Computed values

* CaYRu2O6 in Amm2, bands: r2scan, kelvin: 600: r2SCAN+DMFT on the frontier bands at 600 K, paramagnetic paramagnetic gap from DMFT on the frontier bands 0.0 eV, paramagnetic-state persistent on-site moment (one Cartesian component) from dynamical mean-field theory on the frontier bands 1.2 μB, single-axis instantaneous local moment (frontier-band DMFT) 1.45 μB